Calculated properties

[RPBE] Ag at the symmetric [1-210] tilt grain boundary with (10-13) boundary plane in hcp Ru, one solute atom per 0.67 nm² (remark: the same calculation in r2SCAN missed its lab check): segregation energy from a substitutional site in bulk Ru (negative if bound) (most stable site) = -0.71 eV